| crystal | system | method | remark | energy of the transition state less that on the clean surface, both relative to the gas [eV] |
|---|---|---|---|---|
| dissociation of adsorbed CH$_{3}$CH$_{2}$I into adsorbed CH$_{2}$CH$_{2}$I and H on Cl-precovered Ru(0001) (5.9 Cl atoms per nm²) | 1.02 nm² cell | rev-vdW-DF2 | this method missed its lab check on clean surfaces' barriers; the barrier may be too high, as the path starts above the reactants' lowest state; the clean surface's value is doubtful | 1.28 |